First-principles data

With PET-MAD-S 1.6 (machine-learned potential), we obtain for MoWSi4 in Cmmm a formation enthalpy of -0.39 eV/atom.